{"compound": "GaTe", "system": "sheet, +1% biaxial strain in its plane", "method": "DFT-PBEsol", "average nearest-neighbor distance [Å]": 2.550, "separation of the outermost nuclei along the surface normal [Å]": 5.402, "minimum first-shell distance around Ga [Å]": 2.430, "maximum first-shell Ga–neighbour separation r_max [Å]": 2.688}
{"compound": "CoMnNiPt", "space_group": "No. 47", "system": "+3% (001) biaxial strain, out-of-plane dimension fixed", "method": "DFT-PBEsol", "average nearest-neighbor distance [Å]": 2.603, "minimum first-shell distance around Pt [Å]": 2.603, "maximum first-shell Pt–neighbour separation r_max [Å]": 2.621}
{"compound": "Mo6PbS8", "space_group": "R-3", "system": "+3% biaxial strain in the (0001) plane, other dimensions held", "method": "DFT-PBEsol", "average nearest-neighbor distance [Å]": 2.435, "minimum first-shell distance around Mo [Å]": 2.383, "maximum first-shell Mo–neighbour separation r_max [Å]": 2.714}
{"compound": "HfO8Ti3", "space_group": "No. 115", "system": "under +6.75% shear between [110] and [001]", "method": "DFT-PBE", "remark": "doubtful: the cells may differ in a second way, such as a distortion that only some of them made, so their differences needn't come from the stated change", "average nearest-neighbor distance [Å]": 1.951, "minimum first-shell distance around Ti [Å]": 1.893, "maximum first-shell Ti–neighbour separation r_max [Å]": 2.064}
{"compound": "orthorhombic BaO3Ti", "system": "uniaxial strain ∥ [100]: -2.4%, transverse dimensions constant", "method": "DFT-PBE", "average nearest-neighbor distance [Å]": 2.058, "minimum first-shell distance around Ba [Å]": 2.773, "maximum first-shell Ba–neighbour separation r_max [Å]": 3.086}
{"compound": "CCr2N", "space_group": "No. 187", "system": "+2.4% (10-10) biaxial strain, out-of-plane dimension fixed", "method": "DFT-PBEsol", "average nearest-neighbor distance [Å]": 2.026, "minimum first-shell distance around Cr [Å]": 2.006, "maximum first-shell Cr–neighbour separation r_max [Å]": 2.061}
{"compound": "CdMgO3Zn", "space_group": "No. 156", "system": "+2% (11-20) biaxial strain, out-of-plane dimension fixed", "method": "DFT-PBEsol", "average nearest-neighbor distance [Å]": 2.187, "minimum first-shell distance around O [Å]": 2.145, "maximum first-shell O–neighbour separation r_max [Å]": 2.363}
{"compound": "MoS2", "system": "sheet, uniaxial Δa/a_0 = -1.5%, with a the shortest lattice vector", "method": "DFT-PBE", "average nearest-neighbor distance [Å]": 2.405, "separation of the outermost nuclei along the surface normal [Å]": 3.139, "minimum first-shell distance around Mo [Å]": 2.405, "maximum first-shell Mo–neighbour separation r_max [Å]": 2.418, "in-plane strain perpendicular to the loading direction [%]": 0.361}